Relaxed structures from a DFT study of these cases:
- an O vacancy with added N near the interface of monoclinic HfO2(001) on amorphous SiO2
- an O vacancy near the interface of monoclinic HfO2(001) on amorphous SiO2

They can include metastable forms and reference structures, such as a clean host or a free molecule. Learned potentials proposed many of the starting structures, and made any amorphous part.

A periodic cell (Hf50NO177Si39, charge +5), relaxed in r2SCAN:
267
Lattice="11.4649 0 0 0.1224 11.5557 0 0 0 26.6217" pbc="T T T"
O 0.522 4.046 0.046
O 10.483 1.806 0.101
O 2.903 8.603 0.109
O 7.934 8.803 0.102
O 3.437 11.28 0.115
O 1.202 6.704 0.202
O 6.128 4.111 0.294
O 2.789 2.252 0.528
O 9.626 5.271 0.519
O 0.606 9.275 0.517
Hf 5.682 11.349 0.622
O 7.45 0.202 0.659
O 5.493 6.93 0.789
Hf 3.572 6.728 0.883
Hf 10.006 8.978 0.934
Hf 0.783 2.201 1.188
Hf 7.748 4.462 1.204
Hf 9.137 0.747 1.379
Hf 4.708 3.145 1.351
Hf 0.135 5.555 1.537
Hf 2.413 10.055 1.548
Hf 6.836 7.974 1.655
O 1.194 0.271 1.802
O 8.29 2.654 1.809
O 3.587 4.857 1.755
O 5.821 9.683 1.894
O 10.647 7.328 2.014
O 5.476 1.43 2.396
O 10.147 10.661 2.433
O 0.919 3.744 2.536
O 7.766 6.133 2.469
O 3.297 8.312 2.605
O 10.823 1.722 2.742
O 8.621 8.647 2.724
O 6.296 4.011 2.812
O 1.648 6.246 2.847
O 3.843 10.926 2.832
O 10.336 5.081 3.235
O 8.164 0.529 3.313
O 3.534 2.807 3.259
O 1.252 9.688 3.314
O 5.928 7.558 3.534
Hf 7.136 2.252 3.623
Hf 2.623 4.583 3.649
Hf 0.338 11.507 3.622
Hf 9.509 6.93 3.663
Hf 4.84 9.299 3.738
Hf 3.985 1.014 4.013
Hf 10.873 3.316 4.105
Hf 6.334 5.654 4.122
Hf 1.788 7.885 4.117
Hf 8.686 10.268 4.072
O 1.948 0.726 4.45
O 8.86 3.018 4.496
O 4.33 5.383 4.469
O 6.667 10.028 4.46
O 11.236 7.525 4.601
O 5.875 1.254 5.065
O 1.311 3.571 5.113
O 8.224 5.885 5.126
O 10.569 10.482 5.099
O 3.663 8.18 5.21
O 11.148 1.418 5.35
O 6.581 3.72 5.368
O 2.063 6.019 5.428
O 8.941 8.346 5.386
O 4.375 10.641 5.422
O 3.61 1.965 5.966
O 10.505 4.357 5.973
O 1.402 8.905 6.029
O 8.306 11.243 5.977
O 5.985 6.508 6.106
Hf 1.608 1.67 6.244
Hf 8.486 4.028 6.26
Hf 3.962 6.315 6.314
Hf 10.868 8.598 6.308
Hf 6.306 10.942 6.259
Hf 9.936 0.374 6.686
Hf 5.349 2.683 6.676
Hf 0.775 5.015 6.721
Hf 7.722 7.321 6.739
Hf 3.144 9.597 6.773
O 8.994 2.206 7.12
O 4.311 4.433 7.111
O 6.667 9.069 7.099
O 2.155 11.371 7.13
O 11.343 6.822 7.275
O 6.223 1.006 7.701
O 1.648 3.322 7.723
O 10.938 10.24 7.727
O 8.61 5.646 7.785
O 4.048 7.897 7.84
O 7.031 3.615 7.947
O 0.117 1.242 7.976
O 2.457 5.899 8.034
O 9.375 8.189 8.047
O 4.779 10.496 8.054
O 8.919 0.102 8.572
O 4.331 2.37 8.664
O 11.198 4.692 8.692
Hf 7.913 1.846 8.812
O 6.713 7.054 8.761
O 2.115 9.255 8.777
Hf 3.289 4.088 8.859
Hf 5.743 8.816 8.92
Hf 1.12 11.062 8.908
Hf 10.282 6.5 9.019
Hf 4.697 0.525 9.344
Hf 0.085 2.811 9.31
Hf 7.156 5.181 9.318
Hf 9.48 9.828 9.315
Hf 2.553 7.389 9.376
O 7.445 9.753 9.603
O 5.097 4.854 9.745
O 2.709 0.314 9.763
O 9.577 2.459 9.875
O 0.577 7.142 10.03
O 6.582 0.863 10.301
O 1.977 3.039 10.31
O 11.363 10.032 10.335
O 8.957 5.399 10.42
O 7.285 3.318 10.505
O 4.402 7.675 10.544
O 0.424 0.962 10.607
O 2.793 5.488 10.607
O 5.222 10.199 10.745
O 9.615 7.963 10.759
O 9.088 10.928 11.183
O 11.176 3.735 11.282
O 4.309 1.46 11.368
Hf 2.268 1.319 11.539
Hf 4.744 5.745 11.463
O 6.685 6.015 11.515
Hf 7.197 10.687 11.458
Hf 9.147 3.64 11.568
Hf 6.102 2.322 11.775
Hf 1.393 4.563 11.832
Hf 11.435 8.312 11.77
O 2.655 10.596 11.899
Hf 10.688 0.02 11.986
O 7.093 8.62 11.96
Hf 5.146 8.788 12.247
Hf 8.394 6.968 12.251
O 1.784 7.459 12.425
O 4.865 3.895 12.507
N 3.508 10.42 12.742
O 7.052 0.761 12.841
O 2.386 3.008 12.825
O 9.575 1.593 12.888
O 11.023 9.876 12.851
O 7.582 3.112 13.047
O 9.31 5.039 13.035
O 10.445 7.169 13.138
O 0.932 0.606 13.2
O 4.277 7.315 13.245
O 0.487 5.13 13.449
O 3.011 5.308 13.397
O 3.805 11.479 13.448
Si 3.612 3.782 13.566
Si 2.721 6.946 13.635
O 5.92 10.106 13.612
Si 8.151 1.711 13.678
Si 10.533 5.693 13.918
O 8.03 7.187 14.166
O 1.695 9.791 14.363
Si 1.04 11.298 14.604
Si 5.095 10.988 14.661
O 4.034 3.144 14.913
O 2.227 7.353 15.098
O 5.612 0.749 15.237
O 10.988 11.149 15.18
O 8.021 1.582 15.268
O 8.885 9.344 15.405
O 10.409 5.408 15.48
Si 8.198 7.857 15.64
Si 1.47 8.716 15.597
O 1.956 0.316 15.716
O 11.343 8.593 15.718
O 4.204 10.222 15.715
Si 10.32 9.85 15.971
Si 6.694 1.485 16.255
O 6.723 7.944 16.255
O 6.036 2.932 16.542
Si 4.515 3.501 16.454
O 4.41 5.103 16.523
Si 2.959 10.81 16.632
O 9.052 7.053 16.77
O 2.091 9.457 16.905
Si 10.226 5.962 17.024
O 3.464 2.734 17.369
O 0.139 6.665 17.494
O 4.533 7.637 17.49
O 10.214 10.234 17.5
O 6.965 0.68 17.591
Si 6.033 8.249 17.69
O 3.413 0.095 17.847
Si 4.109 6.098 17.8
O 6.211 9.835 17.849
O 9.927 4.816 18.148
O 2.557 6.021 18.125
Si 3.039 1.59 18.434
O 1.457 1.615 18.668
Si 6.897 11.025 18.704
Si 1.141 6.428 18.759
O 5.032 5.497 18.976
O 6.636 7.551 19.023
Si 9.983 10.568 19.07
O 8.372 10.692 19.282
O 10.646 0.373 19.395
Si 10.641 4.412 19.607
O 0.577 5.217 19.648
O 1.265 7.771 19.609
O 3.967 1.81 19.714
Si 0.295 1.465 19.806
O 10.95 2.852 19.798
O 5.822 11.35 19.845
Si 6.109 6.286 19.902
O 10.644 9.383 19.949
O 7.347 5.343 20.259
O 1.708 10.181 20.446
Si 0.648 8.947 20.508
Si 4.758 0.792 20.705
O 9.763 4.84 20.885
O 1.062 1.047 21.192
O 5.342 6.688 21.281
O 3.571 0.043 21.544
O 5.844 1.633 21.531
Si 8.297 4.962 21.516
Si 2.089 11.288 21.585
O 5.206 4.106 21.954
O 7.747 3.548 22.14
O 0.515 8.479 22.055
Si 6.254 2.94 22.366
Si 4.994 5.632 22.462
O 8.274 6.16 22.632
O 1.628 10.646 23.028
O 3.518 5.748 23.052
Si 0.724 9.324 23.414
O 5.964 5.84 23.747
O 6.074 2.433 23.909
Si 7.376 6.564 23.93
O 10.751 9.736 24.015
O 7.129 8.129 24.229
O 10.131 0.655 24.327
O 11.234 2.947 24.404
O 1.715 4.641 24.376
Si 3.233 5.12 24.519
O 8.258 10.406 24.52
O 3.533 1.373 24.591
O 1.366 8.401 24.588
O 10.707 5.467 24.748
Si 9.792 10.735 24.808
Si 4.814 2.379 24.886
O 4.139 3.836 24.953
Si 0.328 4.322 25.043
Si 11.085 1.579 25.191
O 8.119 5.974 25.268
Si 7.27 9.362 25.265
O 1.12 1.053 25.709
O 3.49 6.185 25.666
Si 9.658 6.165 25.744
O 5.927 10.13 25.712
Si 2.761 1.049 25.974
O 10.13 7.669 26.02
Si 1.404 8.19 26.175
O 5.216 1.768 26.372
O 9.96 10.746 26.445

A periodic cell (Hf50NO177Si39, charge +4, net moment 1 μB), relaxed in r2SCAN:
267
Lattice="11.4649 0 0 0.1224 11.5557 0 0 0 26.6217" pbc="T T T"
O 10.49 1.8 0.11
O 0.528 4.041 0.055
O 2.905 8.599 0.112
O 7.939 8.796 0.107
O 3.443 11.275 0.113
O 1.2 6.7 0.205
O 6.143 4.108 0.297
O 2.796 2.248 0.535
O 9.634 5.267 0.52
O 0.609 9.272 0.523
Hf 5.686 11.347 0.643
O 7.457 0.196 0.663
O 5.49 6.93 0.797
Hf 3.57 6.726 0.908
Hf 10.011 8.973 0.947
Hf 0.79 2.195 1.201
Hf 7.76 4.455 1.213
Hf 9.142 0.74 1.391
Hf 4.722 3.143 1.363
Hf 0.143 5.55 1.55
Hf 2.42 10.052 1.554
Hf 6.843 7.963 1.663
O 1.2 0.266 1.803
O 8.302 2.646 1.811
O 3.597 4.849 1.758
O 5.836 9.676 1.896
O 10.653 7.321 2.016
O 5.487 1.422 2.393
O 10.155 10.653 2.436
O 0.93 3.737 2.544
O 7.773 6.126 2.469
O 3.306 8.309 2.604
O 10.832 1.715 2.749
O 8.63 8.64 2.729
O 6.305 4.002 2.814
O 1.666 6.241 2.845
O 3.86 10.925 2.819
O 10.349 5.077 3.24
O 8.175 0.524 3.317
O 3.555 2.807 3.268
O 1.267 9.687 3.32
O 5.938 7.554 3.537
Hf 7.148 2.25 3.637
Hf 0.348 11.505 3.636
Hf 2.634 4.578 3.665
Hf 9.519 6.927 3.678
Hf 4.851 9.297 3.742
Hf 3.995 1.007 4.02
Hf 10.885 3.31 4.119
Hf 6.344 5.649 4.131
Hf 1.797 7.88 4.129
Hf 8.696 10.262 4.085
O 1.958 0.728 4.444
O 8.872 3.016 4.495
O 4.34 5.383 4.467
O 6.677 10.023 4.458
O 11.246 7.524 4.599
O 5.886 1.254 5.06
O 1.326 3.568 5.117
O 8.237 5.884 5.122
O 10.583 10.479 5.101
O 3.673 8.18 5.204
O 11.162 1.413 5.355
O 6.596 3.721 5.365
O 2.075 6.015 5.432
O 8.956 8.344 5.389
O 4.381 10.643 5.404
O 3.622 1.948 5.971
O 10.519 4.347 5.978
O 1.411 8.888 6.03
O 8.317 11.236 5.977
O 5.996 6.504 6.105
Hf 1.62 1.659 6.26
Hf 8.498 4.024 6.272
Hf 3.972 6.311 6.328
Hf 10.878 8.591 6.326
Hf 6.312 10.939 6.265
Hf 9.948 0.366 6.699
Hf 5.357 2.687 6.683
Hf 0.79 5.003 6.737
Hf 7.731 7.321 6.748
Hf 3.153 9.595 6.773
O 9.004 2.199 7.114
O 4.312 4.432 7.102
O 6.687 9.071 7.095
O 2.147 11.356 7.111
O 11.355 6.81 7.27
O 6.241 1.003 7.688
O 1.668 3.306 7.724
O 10.949 10.231 7.729
O 8.62 5.643 7.77
O 4.051 7.893 7.829
O 7.046 3.612 7.939
O 0.128 1.233 7.984
O 2.466 5.889 8.046
O 4.794 10.498 8.008
O 9.393 8.18 8.053
O 8.928 0.095 8.572
O 4.375 2.392 8.649
O 11.228 4.686 8.694
Hf 7.931 1.843 8.821
O 6.725 7.058 8.752
O 2.132 9.259 8.771
Hf 3.305 4.08 8.886
Hf 5.749 8.825 8.925
Hf 1.14 11.062 8.929
Hf 10.301 6.493 9.032
Hf 4.714 0.525 9.325
Hf 0.124 2.797 9.331
Hf 7.17 5.186 9.314
Hf 9.484 9.822 9.333
Hf 2.552 7.389 9.381
O 7.461 9.728 9.611
O 2.724 0.366 9.699
O 5.106 4.872 9.735
O 9.601 2.445 9.872
O 0.576 7.169 10.024
O 6.605 0.864 10.287
O 2.006 3.032 10.315
O 11.359 10.042 10.341
O 8.989 5.389 10.379
O 7.311 3.317 10.484
O 4.399 7.687 10.515
O 0.464 0.954 10.624
O 2.805 5.494 10.632
O 5.222 10.219 10.639
O 9.611 7.976 10.775
O 9.071 10.928 11.197
O 4.341 1.488 11.309
O 11.188 3.725 11.278
Hf 4.776 5.781 11.464
O 6.729 5.981 11.475
Hf 7.174 10.673 11.472
Hf 2.333 1.205 11.59
Hf 9.162 3.649 11.558
Hf 6.115 2.334 11.752
Hf 1.428 4.508 11.84
Hf 11.443 8.34 11.793
O 2.548 10.566 11.835
Hf 10.687 0.037 11.986
O 6.99 8.618 11.969
Hf 4.995 8.895 12.221
Hf 8.359 7.014 12.256
O 1.79 7.484 12.428
O 4.875 3.92 12.499
N 3.444 10.367 12.726
O 7.066 0.788 12.816
O 2.421 2.967 12.833
O 9.575 1.627 12.874
O 10.97 9.889 12.86
O 7.582 3.141 13.037
O 9.298 5.073 13.003
O 0.865 0.633 13.239
O 10.434 7.201 13.157
O 4.287 7.282 13.186
O 3.607 0.019 13.419
O 0.472 5.139 13.412
O 2.984 5.293 13.424
O 5.868 10.211 13.529
Si 3.627 3.782 13.561
Si 2.729 6.943 13.622
Si 8.15 1.737 13.661
Si 10.525 5.708 13.892
O 8.005 7.184 14.173
O 1.637 9.808 14.384
Si 4.981 11.113 14.539
Si 1.002 11.311 14.626
O 4.056 3.171 14.917
O 2.248 7.372 15.085
O 5.576 0.823 15.172
O 10.95 11.142 15.216
O 8.01 1.599 15.251
O 8.879 9.317 15.428
O 10.4 5.391 15.454
Si 1.473 8.725 15.598
Si 8.181 7.839 15.65
O 4.205 10.299 15.665
O 1.901 0.329 15.757
O 11.348 8.575 15.759
Si 10.314 9.827 15.989
Si 6.666 1.491 16.213
O 6.712 7.921 16.276
Si 4.52 3.511 16.459
O 4.413 5.112 16.547
O 6.037 2.941 16.564
Si 2.962 10.825 16.607
O 9.032 7.014 16.77
O 2.129 9.45 16.9
Si 10.214 5.928 17
O 3.456 2.744 17.364
O 6.937 0.662 17.539
O 0.124 6.626 17.482
O 4.516 7.64 17.514
O 10.198 10.186 17.527
Si 6.019 8.245 17.701
O 3.406 0.101 17.842
Si 4.093 6.101 17.817
O 6.193 9.825 17.865
O 9.918 4.782 18.131
O 2.541 6.024 18.139
Si 3.029 1.594 18.419
O 1.447 1.629 18.663
Si 6.879 11.037 18.68
Si 1.114 6.416 18.753
O 5 5.504 19.009
O 6.623 7.548 19.038
Si 9.961 10.566 19.078
O 8.352 10.72 19.278
O 10.642 0.368 19.379
Si 10.625 4.396 19.595
O 0.56 5.201 19.646
O 1.205 7.764 19.602
O 3.942 1.822 19.712
Si 0.287 1.459 19.796
O 10.931 2.839 19.811
O 5.814 11.38 19.825
Si 6.091 6.289 19.917
O 10.607 9.398 19.996
O 7.325 5.336 20.264
O 1.691 10.163 20.444
Si 0.617 8.94 20.515
Si 4.739 0.802 20.691
O 9.744 4.837 20.87
O 1.051 1.033 21.183
O 5.343 6.697 21.305
O 3.561 0.033 21.526
O 5.816 1.639 21.536
Si 8.285 4.957 21.512
Si 2.08 11.275 21.574
O 5.199 4.113 21.971
O 7.738 3.542 22.138
O 0.511 8.465 22.063
Si 6.243 2.939 22.371
Si 4.994 5.639 22.482
O 8.268 6.156 22.629
O 1.627 10.637 23.022
O 3.518 5.757 23.074
Si 0.723 9.317 23.418
O 5.968 5.842 23.764
O 6.077 2.429 23.913
Si 7.382 6.565 23.935
O 10.751 9.734 24.015
O 7.135 8.13 24.233
O 10.136 0.652 24.335
O 11.232 2.945 24.414
O 1.723 4.624 24.385
Si 3.236 5.119 24.538
O 8.261 10.404 24.527
O 3.538 1.376 24.597
O 1.367 8.399 24.594
O 10.72 5.468 24.754
Si 9.796 10.731 24.817
Si 4.82 2.378 24.895
O 4.151 3.838 24.959
Si 0.333 4.317 25.054
Si 11.091 1.575 25.201
O 8.133 5.974 25.265
Si 7.274 9.362 25.277
O 1.127 1.05 25.709
O 3.486 6.18 25.686
Si 9.669 6.166 25.75
O 5.932 10.129 25.722
Si 2.767 1.047 25.981
O 10.137 7.67 26.021
Si 1.406 8.186 26.183
O 5.223 1.766 26.378
O 9.967 10.74 26.45

A periodic cell (Hf50NO177Si39, charge +3), relaxed in r2SCAN:
267
Lattice="11.4649 0 0 0.1224 11.5557 0 0 0 26.6217" pbc="T T T"
O 10.501 1.796 0.117
O 0.534 4.038 0.062
O 2.912 8.597 0.116
O 7.948 8.791 0.11
O 3.453 11.273 0.111
O 1.202 6.698 0.206
O 6.162 4.106 0.297
O 2.805 2.246 0.538
O 9.644 5.267 0.52
O 0.617 9.271 0.529
O 7.467 0.192 0.666
Hf 5.694 11.347 0.662
O 5.49 6.93 0.808
Hf 3.57 6.725 0.934
Hf 10.02 8.971 0.959
Hf 0.8 2.191 1.212
Hf 7.774 4.45 1.22
Hf 9.151 0.737 1.401
Hf 4.74 3.143 1.371
Hf 0.155 5.547 1.562
Hf 2.432 10.051 1.56
Hf 6.854 7.955 1.67
O 1.213 0.265 1.805
O 8.318 2.643 1.811
O 3.611 4.841 1.759
O 5.853 9.671 1.896
O 10.665 7.318 2.016
O 5.502 1.417 2.389
O 10.169 10.649 2.438
O 0.945 3.735 2.548
O 7.785 6.123 2.469
O 3.32 8.31 2.602
O 8.643 8.636 2.731
O 10.846 1.711 2.756
O 6.318 3.997 2.814
O 1.691 6.241 2.838
O 3.881 10.927 2.806
O 10.367 5.077 3.243
O 8.19 0.525 3.319
O 3.576 2.808 3.274
O 1.284 9.688 3.322
O 5.955 7.555 3.54
Hf 7.165 2.251 3.65
Hf 2.649 4.575 3.678
Hf 9.534 6.929 3.69
Hf 4.867 9.298 3.747
Hf 0.364 11.506 3.651
Hf 4.008 1.004 4.027
Hf 10.903 3.309 4.132
Hf 6.359 5.647 4.139
Hf 1.811 7.88 4.138
Hf 8.711 10.261 4.095
O 1.974 0.727 4.445
O 8.889 3.017 4.492
O 4.355 5.387 4.461
O 6.692 10.025 4.451
O 11.262 7.523 4.599
O 5.901 1.258 5.053
O 1.346 3.569 5.116
O 8.254 5.886 5.115
O 10.602 10.481 5.102
O 3.688 8.184 5.196
O 11.183 1.415 5.36
O 6.615 3.723 5.362
O 2.092 6.016 5.432
O 8.977 8.346 5.387
O 4.394 10.648 5.388
O 3.639 1.938 5.974
O 10.538 4.345 5.978
O 1.424 8.887 6.026
O 8.334 11.234 5.973
O 6.011 6.5 6.1
Hf 1.637 1.655 6.279
Hf 8.515 4.022 6.283
Hf 3.987 6.309 6.338
Hf 10.894 8.589 6.342
Hf 6.325 10.941 6.267
Hf 9.966 0.363 6.713
Hf 5.37 2.694 6.691
Hf 0.808 4.999 6.751
Hf 7.747 7.322 6.753
Hf 3.167 9.598 6.775
O 9.024 2.198 7.109
O 4.321 4.432 7.092
O 6.706 9.074 7.079
O 2.161 11.356 7.114
O 11.38 6.81 7.27
O 6.259 1.004 7.674
O 1.689 3.299 7.718
O 10.969 10.227 7.734
O 8.635 5.642 7.752
O 4.06 7.894 7.811
O 7.065 3.609 7.933
O 0.147 1.226 7.994
O 9.415 8.175 8.05
O 4.814 10.502 7.972
O 2.483 5.883 8.051
O 8.939 0.092 8.562
O 4.41 2.408 8.649
O 11.258 4.689 8.693
O 6.745 7.062 8.736
Hf 7.952 1.844 8.832
O 2.15 9.262 8.763
Hf 3.327 4.083 8.912
Hf 5.762 8.832 8.92
Hf 10.325 6.498 9.049
Hf 1.168 11.064 8.961
Hf 4.739 0.524 9.314
Hf 0.156 2.795 9.347
Hf 7.19 5.191 9.309
Hf 9.497 9.822 9.344
Hf 2.554 7.388 9.385
O 7.485 9.707 9.6
O 2.757 0.372 9.69
O 5.123 4.895 9.722
O 9.622 2.437 9.87
O 0.586 7.19 10.027
O 6.622 0.879 10.268
O 2.029 3.052 10.301
O 9.022 5.377 10.338
O 11.361 10.057 10.35
O 7.331 3.326 10.475
O 4.396 7.71 10.477
O 5.251 10.237 10.548
O 0.498 0.956 10.639
O 2.826 5.51 10.653
O 9.631 7.992 10.776
O 9.059 10.952 11.182
O 4.364 1.478 11.303
O 11.2 3.721 11.274
O 6.773 5.987 11.44
Hf 4.816 5.833 11.463
Hf 7.161 10.65 11.472
Hf 2.378 1.09 11.64
Hf 9.174 3.661 11.555
Hf 6.118 2.344 11.735
Hf 1.452 4.481 11.844
Hf 11.469 8.391 11.822
O 2.302 10.523 11.851
Hf 10.682 0.058 11.988
O 6.966 8.641 11.986
Hf 4.839 8.995 12.189
Hf 8.335 7.084 12.262
O 1.801 7.503 12.433
O 4.875 3.951 12.479
N 3.39 10.327 12.639
O 7.064 0.797 12.794
O 2.441 2.942 12.83
O 9.562 1.657 12.859
O 10.881 9.91 12.876
O 7.568 3.158 13.034
O 9.287 5.101 12.976
O 4.309 7.236 13.135
O 10.43 7.232 13.164
O 0.771 0.682 13.3
O 3.491 0.063 13.409
O 0.453 5.147 13.38
Si 3.632 3.788 13.545
O 2.95 5.282 13.461
O 5.79 10.276 13.469
Si 8.134 1.748 13.643
Si 2.753 6.947 13.61
Si 10.515 5.727 13.865
O 7.991 7.169 14.188
O 1.574 9.834 14.398
Si 4.877 11.168 14.47
Si 0.946 11.33 14.656
O 4.075 3.188 14.905
O 5.527 0.846 15.13
O 2.275 7.4 15.072
O 7.982 1.594 15.232
O 10.906 11.129 15.278
O 10.387 5.386 15.429
O 8.86 9.288 15.463
Si 1.466 8.732 15.587
O 4.171 10.342 15.642
Si 8.161 7.812 15.664
O 1.844 0.342 15.796
O 11.343 8.544 15.77
Si 10.302 9.788 16.013
Si 6.628 1.477 16.174
O 6.692 7.893 16.294
Si 4.511 3.509 16.451
O 6.023 2.929 16.573
O 4.405 5.108 16.569
Si 2.933 10.833 16.6
O 9.005 6.974 16.783
O 2.121 9.446 16.899
Si 10.197 5.897 16.979
O 3.435 2.74 17.344
O 6.908 0.637 17.497
O 0.104 6.59 17.474
O 4.494 7.634 17.535
O 10.191 10.094 17.567
Si 5.998 8.234 17.709
O 3.379 0.097 17.85
Si 4.073 6.095 17.831
O 6.167 9.812 17.874
O 9.906 4.744 18.112
O 2.521 6.021 18.156
Si 3.008 1.596 18.403
O 1.427 1.645 18.659
Si 1.084 6.397 18.75
Si 6.858 11.039 18.657
O 4.97 5.504 19.036
O 6.605 7.545 19.051
Si 9.939 10.548 19.089
O 8.33 10.732 19.269
O 10.632 0.352 19.351
Si 10.604 4.374 19.581
O 0.542 5.173 19.64
O 1.14 7.747 19.601
O 3.918 1.836 19.701
Si 0.267 1.446 19.783
O 10.898 2.817 19.82
O 5.802 11.401 19.807
Si 6.071 6.29 19.928
O 10.568 9.412 20.061
O 7.302 5.33 20.267
O 1.675 10.137 20.442
Si 0.587 8.927 20.529
Si 4.719 0.812 20.672
O 9.725 4.832 20.853
O 1.029 1.011 21.169
O 5.339 6.704 21.324
O 3.545 0.029 21.503
O 5.787 1.647 21.532
Si 8.271 4.953 21.507
Si 2.067 11.26 21.56
O 5.191 4.12 21.985
O 7.727 3.536 22.133
O 0.513 8.445 22.078
Si 6.231 2.938 22.371
Si 4.993 5.646 22.501
O 8.264 6.152 22.624
O 1.627 10.629 23.015
O 3.52 5.768 23.096
Si 0.726 9.31 23.423
O 5.975 5.845 23.777
O 6.079 2.423 23.911
Si 7.39 6.568 23.938
O 10.755 9.733 24.016
O 7.143 8.133 24.235
O 10.145 0.649 24.342
O 11.235 2.943 24.423
O 1.733 4.612 24.395
O 8.268 10.404 24.532
O 3.543 1.38 24.6
Si 3.242 5.119 24.558
O 1.374 8.4 24.602
O 10.734 5.468 24.756
Si 9.803 10.728 24.824
Si 4.827 2.377 24.903
O 4.165 3.84 24.963
Si 0.341 4.313 25.064
Si 11.099 1.571 25.21
O 8.149 5.976 25.259
Si 7.28 9.363 25.286
O 1.136 1.045 25.708
O 3.487 6.177 25.705
O 5.94 10.132 25.729
Si 9.683 6.169 25.753
Si 2.776 1.046 25.986
O 10.147 7.674 26.021
Si 1.413 8.185 26.191
O 5.234 1.766 26.381
O 9.976 10.736 26.454
